Simulation summary

r2SCAN predicts that Ir-193 Mossbauer data on La2NiIrB2N2 (P-4m2) has a Mössbauer quadrupole splitting of iridium of 5.54 mm/s, an iridium electric field gradient (V_zz) of 35.9 ×10²¹ V/m² and a quadrupole asymmetry parameter for iridium of 0.00. r2SCAN gives Au-197 Mossbauer data on AuInS2 (P2/c) a Mössbauer quadrupole splitting of gold of -4.59 mm/s, a gold electric field gradient (V_zz) of -43.3 ×10²¹ V/m² and a quadrupole asymmetry parameter for gold of 0.01. r2SCAN gives Ir-193 Mossbauer data on Ti5IrZn2 (I4/mmm) a Mössbauer quadrupole splitting of iridium of 2.52 mm/s, an iridium electric field gradient (V_zz) of 16.3 ×10²¹ V/m² and a quadrupole asymmetry parameter for iridium of 0.01. r2SCAN predicts that the 197Au Mössbauer spectrum of Y2CuAuGe2 (P3m1) has a Mössbauer quadrupole splitting of gold of 3.07 mm/s, a gold electric field gradient (V_zz) of 28.9 ×10²¹ V/m² and a quadrupole asymmetry parameter for gold of 0.00.